Computed values

1. SrPb2I6 in C2/m: r2SCAN shifted to the HSE06 gap with spin–orbit coupling refractive index at long wavelengths 2.32, electronic permittivity 5.37, refractive index at 589 nm 2.54, birefringence at long wavelengths 0.074, birefringence at 589 nm 0.137, onset of direct absorption at 1 per μm 2.67 eV
2. CoTiTaO$_6$ (cobalt titanium tantalum oxide) in P4$_2$nm: r2SCAN+U shifted to the HSE06 gap refractive index at long wavelengths 2.39, electronic permittivity 5.72, refractive index at 589 nm 2.51, birefringence at long wavelengths 0.155, birefringence at 589 nm 0.172, Abbe number 16
3. TlBiP$_2$S$_6$ in P2$_1$: r2SCAN shifted to the HSE06 gap with spin–orbit coupling refractive index at long wavelengths 2.72, electronic permittivity 7.40, refractive index at 589 nm 3.19, birefringence at long wavelengths 0.153, birefringence at 589 nm 0.279, onset of direct absorption at 1 per μm 2.13 eV
4. Sr$_2$Cu$_2$SeSF$_2$ in P4mm: r2SCAN shifted to the HSE06 gap refractive index at long wavelengths 2.25, electronic permittivity 5.08, refractive index at 589 nm 2.38, birefringence at long wavelengths 0.125, birefringence at 589 nm 0.178, onset of direct absorption at 1 per μm 2.71 eV
5. Ag$_3$TaF$_8$ (silver tantalum fluoride) in C222: r2SCAN+rVV10 shifted to the HSE06 gap refractive index at long wavelengths 1.63, electronic permittivity 2.65, refractive index at 589 nm 1.65, birefringence at long wavelengths 0.043, birefringence at 589 nm 0.040, Abbe number 32
6. CsCd(SCN)$_3$ in P2$_1$/c: r2SCAN shifted to the HSE06 gap refractive index at long wavelengths 1.86, electronic permittivity 3.45, refractive index at 589 nm 1.91, birefringence at long wavelengths 0.272, birefringence at 589 nm 0.307, Abbe number 22
7. BaCrF$_4$ (barium chromium fluoride) in I4/mcm: r2SCAN+U shifted to the HSE06 gap refractive index at long wavelengths 1.51, electronic permittivity 2.29, refractive index at 589 nm 1.52, birefringence at long wavelengths 0.008, birefringence at 589 nm 0.010, Abbe number 70
8. Nd$_4$Cu(TeO$_3$)$_5$Cl$_3$ in C2: r2SCAN shifted to the HSE06 gap refractive index at long wavelengths 1.99, electronic permittivity 3.96, refractive index at 589 nm 2.04, birefringence at long wavelengths 0.030, birefringence at 589 nm 0.041, Abbe number 23